Simulation summary

Heusler-type Mn3Si was studied in DFT (r2SCAN), where its unit-cell parameter a equals 5.652 angstrom. Experimentally, it has a = 5.726 Å (DO3, powder, X-ray diffraction).